First-principles data

Within ωB97M-V//r2SCAN+rVV10, the reaction O-WF5* + N2H4 → O-WF4(NHNH2)* + HF (co-reactant's ligand exchange; following O-H* + WF6 → O-WF5* + HF; the grafted W is bonded to one O of the surface) on hydroxylated α-cristobalite SiO2(101) with 4.9 single silanols per nm² (1.63 nm² cell) (remark: r2SCAN+rVV10 missed its lab check on barriers; a higher saddle may lie on the way; a lower path may exist) is found to have an Ea (relative to the adsorbed state) of 1.38 eV, a transition state energy with respect to the isolated reactants of 0.40 eV and a backward barrier from the adsorbed products of 0.44 eV.

Within RPBE//r2SCAN+rVV10, the reaction Si2Cl6(g) → Si2Cl5* + Cl* (dissociative adsorption; Si2Cl5 goes to the Si rest atom and Cl to the Si adatom) at an adatom and the nearest rest atom (bare Si and bare Si) on clean Si(111) 2×2 surface with Si adatoms (1.54 nm² cell) (remark: r2SCAN+rVV10 missed its lab check on barriers) is found to have an Ea (relative to the adsorbed state) of 0.65 eV, a transition state energy with respect to the isolated reactants of 0.89 eV, a reverse barrier of 1.97 eV and an overall energy barrier (largest rise from any state to a later one) of 0.89 eV.

The etch step *OH + *OH → *O + H2O(g) (H2O forming from OH and a neighbouring OH; once the site has reacted with 2 HCl) on clean amorphous Al2O3 surface (at a site with one O that starts bonded to H at 0.97, Al at 1.85, Al at 1.88 and Al at 2.40 Å, whose 0.97 Å bond breaks, 1.11 nm² cell) was studied in r2SCAN+rVV10 (remark: not checked against measurements; one patch of a glass that a learned potential made; the initial surface may have a lower form), where its energy barrier equals 1.48 eV and its backward barrier from the surface-bound products equals 0.23 eV.

The etch step (*N)2SiF2 + HF(g) + NH3(g) → (*N)SiF3 + *NH + NH3(g) (HF breaking the Si-N back bond, with NH3 as the proton's relay; once the site has reacted with 1 HF) on Si3N4 (amorphous, surface NH2: 4.3 nm⁻², surface NH: 4.3 nm⁻²) (at the Si that starts bonded to F at 1.59, F at 1.61, N at 1.73 and N at 1.75 Å, whose 1.75 Å bond breaks, 1.16 nm² cell) was studied in r2SCAN+rVV10 (remark: this method missed its lab check on barriers; a lower path may exist; a proton is already shared or passed in the adsorbed state; its edge-sharing tetrahedra may be unusually reactive; one patch of a glass that a learned potential made; one site of one small amorphous model; the surface is metastable, as it has a lower form), where its forward barrier from the adsorbed state equals 1.30 eV.

Within r2SCAN+rVV10, the ligand transfer F* + Ga(NMe2)3 → NMe2* + GaF(NMe2)2, which hands NMe2 to a top Al atom (originally bonded to 6 F) on α-AlF3(01-12) at its sixfold site (1.92 nm² cell) (remark: this method missed its lab check on barriers; the saddle may be that of another motion) is found to have an activation energy Ea, referenced to the adsorbed state of 1.95 eV, a TS energy relative to separated reactants of -1.55 eV, a backward barrier from the adsorbed product state of 0.80 eV and an effective activation energy Ea,eff (largest uphill climb from any state to a later one, desorption included) of 4.05 eV.

Within HSE06-D3(BJ)//r2SCAN+rVV10 with a ωB97M-V cluster correction, the etch step (*Ge)GeH2Cl → *GeH + GeHCl(g) (GeHCl leaving) on (111)-oriented germanium in which every top surface atom carries one H atom (1.25 nm² cell) (remark: r2SCAN+rVV10 missed its lab check on barriers; the products lie above the transition state; the saddle covers only part of the step) is found to have an energy barrier of 1.69 eV and a largest forward energy span between any two states of the reaction profile, including desorption of 1.72 eV.

The reaction Al-O + H2 → Al-H + H-O of one molecule with one Al-O bond in glassy LaAlO3 (at one 1.81 Å bond picked as typical, with the attacked Al bonded to 5 O, and the leaving O to 2 Al and 1 La at angles of 114° and 125° to the bond) was studied in rev-vdW-DF2 on r2SCAN+rVV10 geometries (remark: barely checked against measurements; a learned potential made the glass; other bonds change too; probably about 0.2 eV too low, to judge by coupled cluster on molecules; the search is unsure in glasses with a metal; includes the molecule's move from another atom, where it may react more easily; the attacked bond doesn't fully break), where its activation barrier ΔE‡ referenced to the molecule's most stable precursor state at the bond equals 1.58 eV.

Within rev-vdW-DF2//r2SCAN+rVV10, the reaction OH* + H* → O* + H2(g) (elimination from an adsorbed fragment; the group's H leaves with the other site's H, and its O atom bonds to that site) at two bonded surface atoms (Al-OH and N-H) on otherwise clean AlN(10-10) (1.23 nm² cell) (remark: not checked against measurements; its electronic state is in doubt) is found to have an activation energy of 4.48 eV and a reverse energy barrier, maximum climb from a local minimum to a saddle point of 0.44 eV.

Within RPBE//r2SCAN+rVV10, the etch step (*Ge)(*Si)GeF2 + HF(g) → (*Ge)GeF3 + *SiH (HF breaking the Ge-Si back bond; once the site has reacted with 1 F2) on (100)-oriented Si0.5Ge0.5 with a 2×1 surface whose dimer atoms each carry one F (at the Ge that starts bonded to F at 1.72, F at 1.78, Si at 2.40 and Ge at 2.43 Å, whose 2.40 Å bond breaks, 1.22 nm² cell) (remark: r2SCAN+rVV10 missed its lab check on barriers; one random arrangement of the alloy) is found to have a forward barrier from the adsorbed state of 1.78 eV, a barrier height relative to the separated reactants of 1.76 eV and a reverse barrier of 1.62 eV.

Within HSE06-D3(BJ)//r2SCAN+rVV10 with a CCSD(T) cluster correction, the reaction O-H* + AlMe3 → O-AlMe2* + CH4 (first ligand exchange) on 4H-SiC(0001), with one OH on each top Si atom (0.98 nm² cell) (remark: r2SCAN+rVV10 missed its lab check on barriers; a lower path may exist; on the hexagonally stacked one of this polytype's two terraces) is found to have a forward barrier from the adsorbed state of 0.65 eV, an ETS relative to the separated reactants of -0.16 eV, a backward activation energy from the adsorbed product complex of 2.53 eV and a maximum rise in energy from any state to a later one on the full reaction and desorption profile of 0.65 eV.

Within HSE06-D3(BJ)//r2SCAN+rVV10, the reaction OH* + MeOH → OMe* + H2O (surface group's replacement) on hydroxylated (111) surface of bixbyite-type In2O3, bearing 3.4 bridging OH groups per square nanometre (1.78 nm² cell) (remark: not checked against measurements; the barrier may be largely the molecule's release from another site) is found to have an Ea (relative to the adsorbed state) of 0.48 eV, a transition state energy with respect to the isolated reactants of -0.66 eV, a reverse barrier from an intermediate of 0.31 eV and a maximum uphill energy along the full pathway through desorption, from any state to any later one of 1.07 eV.